DFT results

Formula; Symmetry; Case; Theory; Remark; Largest ratio of power factor to scattering time at room temperature [×10¹⁰ W/(m K² s)]; Largest ratio of power factor to scattering time at 600 K [×10¹⁰ W/(m K² s)]; Largest ratio of power factor to scattering time at 900 K [×10¹⁰ W/(m K² s)]
ZnCaSi; P63/mmc, no. 194; electrons; r²SCAN + spin-orbit coupling; The undoped crystal's own electrons and holes change the coefficient by 10 μV/K or more up to 10²¹ per cm³ at 300 K, up to 10²¹ at 600 K and up to 10²¹ at 900 K, and the second set's often at heavier doping and lower temperature too. Those values hang on the overlap, and on giving electrons and holes the same relaxation time. r2SCAN can close a real gap. HSE06 gives these bands no gap; 11; 34; 46